Formula	Symmetry	Case	Method	Remark	Result
Bi2Mg8Te5	I-4m2	neutral Te vacancy, Te-rich	r2SCAN+rVV10	-	defect formation energy 3.9 eV
lithium orthoniobate (Li3NbO4)	I-43m, no. 217	(100) surface plane	r2SCAN meta-GGA	-	surface energy per unit area 0.7 J/m2
TcGaGe	Cmcm	-	GGA-PBEsol	-	elastic shear modulus 140 GPa; Young's modulus (Y) 336 GPa
KSc3O5	Pnma, no. 62	-	r2SCAN+rVV10	-	elastic shear modulus 55 GPa; Young's modulus (Y) 138 GPa
Na7GdBe8GaO4(AsO4)7(100)	C2, no. 5	-	r2SCAN meta-GGA	perhaps lowered by a distortion	surface energy per unit area 1.0 J/m2
ZrTi3Si4	Pmmn, no. 59	-	r2SCAN meta-GGA	-	elastic shear modulus 95 GPa; Young's modulus (Y) 236 GPa
Sr7ZnSn8O24	P4mm	no spin	r2SCANh	-	E_form -2.3 eV atom⁻¹
RbGaTe2	I4/mcm, no. 140	-	r2SCAN+rVV10	-	E_form -0.8 eV atom⁻¹
Ba3Ge2Si2Se	Pnma, no. 62	-	r2SCAN meta-GGA	-	total magnetic moment per atom 0.0 μB/atom
Sc17Co15	Fm-3m, no. 225	-	r2SCAN meta-GGA	-	cell volume per atom 16 Å³/atom
Sr4NiOsO8	Cmmm	(110) surface	r2SCAN meta-GGA	-	surface energy per unit area 0.9 J/m2
NaSr3SiS3	P-1, no. 2	-	HSE06 hybrid DFT	-	computed band-gap energy 2.0 eV